Simulation summary

Calculations on S for Si in plane 1 (site 3, with 2 Ti, 2 Ge and 1 Si as neighbours) at a contact of amorphous Ti0.50(Si,Ge)0.50 on Si0.5Ge0.5, wide sample 3 with a tunnelling model on HSE06+SOC yield a log10 of the contact resistivity in Ω cm² of -8.77.

Calculations on P substituting for Si in plane 3 (site 3, 4 Si neighbors) at the a-Co0.50Si0.50/Si interface, sample 2 with a tunnelling model on HSE06+SOC yield a log10 of the contact resistivity in Ω cm² of -9.31.

Calculations on an amorphous Ti0.33(Si,Ge)0.67 contact on Si0.5Ge0.5 (sample 4) with the Ge atom at site 4 of layer 2 (coordinated to 1 Ti, 3 Ge and 1 Si) replaced by Al with a tunnelling model on HSE06+SOC yield a log10 of the contact resistivity in Ω cm² of -9.05.

Calculations on the In_Si defect coordinated to 3 Ti and 3 Si at site 1 in plane 1 of Si/a-Ti0.50Si0.50 junction sample 11 with a tunnelling model on HSE06+SOC yield a log10 of the contact resistivity in Ω cm² of -8.54.

With a tunnelling model on HSE06+SOC, we obtain for As for Si in plane 2 (site 4, with 4 Si as neighbours) at a contact of amorphous Mo0.33Si0.67 on Si, sample 2 a log10 of the contact resistivity in Ω cm² of -9.01.

Calculations on the Ge-site C impurity in the a-Ti0.50(Si,Ge)0.50 contact layer on Si0.5Ge0.5 (sample 10, site 11, coordination shell: 6 Ti, 2 Si) with a tunnelling model on HSE06+SOC yield a log10 of the contact resistivity in Ω cm² of -9.03.

With a tunnelling model on HSE06+SOC, we obtain for the Sn_Si defect coordinated to 2 Mo and 3 Si at site 2 in plane 1 of Si/a-Mo0.33Si0.67 junction sample 1 a log10 of the contact resistivity in Ω cm² of -8.55.

With a tunnelling model on HSE06+SOC, we obtain for P for Si in plane 3 (site 1, with 4 Si as neighbours) at a contact of amorphous Ti0.33Si0.67 on Si, sample 3 a log10 of the contact resistivity in Ω cm² of -9.45.

With a tunnelling model on HSE06+SOC, we obtain for Se for Ge in plane 1 (site 7, with 3 Ti, 2 Ge and 1 Si as neighbours) at a contact of amorphous Ti0.50(Si,Ge)0.50 on Si0.5Ge0.5, wide sample 3 a log10 of the contact resistivity in Ω cm² of -8.90.